Computed values

cabriite (Pd2CuSn)
functional: optB86b-vdW
electronic density of states near the Fermi level (within about 0.4 eV): 0.464 states/eV per atom

RbMgBi [No. 129], Se-on-Bi substitution, 1 in 8
functional: r2SCAN+rVV10
remark: doubtful: it includes the strain energy of another functional's geometry
energy of substitution: -0.55 eV

MgZn4S4Se [Imm2]
functional: GGA-PBEsol
K_0: 71 GPa

YScO3 [No. 74], Ba-on-Y substitution, 12.5% Ba
functional: AM05
calculated largest energy gap near the Fermi level: 3.777 eV
calculated energy gap between occupied and unoccupied states: 0.000 eV
experiment: YScO3 (amorphous): band gap 6.0 eV (film)

Sr2Rh4ZnSn3 [No. 115]
functional: HSE
K_0: 100 GPa

CrIr2 [No. 189]
functional: GGA-PBEsol
minimum optical phonon frequency ω_min at the Γ point (imaginary modes negative): 100.2 1/cm

Li3NbO4 [No. 217]
functional: TASK
calculated largest energy gap near the Fermi level: 5.105 eV
calculated energy gap between occupied and unoccupied states: 5.105 eV

YIrAsO [No. 129], neutral interstitial N, 32-atom cell
functional: vdW-DF3-opt1
electronic density of states near the Fermi level (within about 0.4 eV): 0.224 states/eV per atom

La6As3TeSe2 [No. 2], Cl-on-Se substitution, 1 in 6
functional: DFT-LDA
remark: doubtful: it includes the strain energy of another functional's geometry
energy of substitution: 0.19 eV

Ti2AlSn [No. 123], Mo-on-Ti substitution, 1 in 16
functional: r²SCAN
electronic density of states near the Fermi level (within about 0.4 eV): 0.659 states/eV per atom

Ta7Ir [No. 200], neutral Ir antisite on the Ta site (12-fold site), 32-atom cell
functional: r²SCAN
average nearest-neighbor outward relaxation at the defect site: -0.022 Å
maximum atomic displacement in the host lattice: 0.029 Å

ordered Sn0.5Ge0.5Sb2Te4 [No. 6], neutral Te-site vacancy (site 2 of 8), 28-atom cell, from the pure elements
functional: r²SCAN
remark: doubtful: it includes the strain energy of another functional's geometry
formation energy E_f: 1.39 eV